Task: estimate the HSE06 result for the (110) surface plane of Mg3Y4Ru2 (space group P2/m, monoclinic) (thickness t = 6.8 Å).
Answer: work function Φ 2.9 eV

Q: What does r²SCAN+D3(BJ) give for F substituting for S (F_{S}) (site 1 of 2) in TaS2 (tantalum disulfide) (space group R-3m, rhombohedral) (on 1 of 16 sublattice sites)?
A: The cell length a is 3.356 angstrom, the lattice constant c is 35.91 angstrom, the average distance from the impurity site to the 3 nearest atoms is 2.336 angstrom and the change in average atomic volume is -0.410 %.

Q: What does PET-MAD-S 1.6 (machine-learned potential) give for B8As3P5 (space group Cm, monoclinic)?
A: The mean atomic volume is 12 Å³ per atom.

Task: estimate the PBEsol result for the (110) surface plane of Pt2ZnSi2 (space group C2/m, monoclinic) (thickness t = 12.4 Å) (remark: doubtful: the cells may differ in a second way, such as a distortion that only some of them made, so their differences needn't come from the stated change).
Answer: work function Φ 4.8 eV

Q: What does r²SCAN+SOC give for La substituting for Ba (La_{Ba}) (site 1 of 2) in BaAlGe (space group P6_3/mmc, hexagonal) (on 1 of 16 sublattice sites) (remark: doubtful: it includes the strain energy of another functional's geometry)?
A: The substitution energy E_sub is -0.3 eV.

Q: What does vdW-DF-C09 give for CuZn3Ga (space group Cmcm, orthorhombic) (remark: doubtful: it includes the strain energy of another functional's geometry)?
A: The ΔEf is 0.0 eV atom⁻¹.

Q: What does PBEsol give for FeCr2Se4 (space group C2/m, monoclinic)?
A: The shortest interatomic distance is 2.407 angstrom.

Task: estimate the PBEsol result for a neutral H interstitial in Ca3Pd2Ag7 (space group C2/m) (36-atom cell).
Answer: N(E) within ~0.4 eV of EF 0.394 states/eV per atom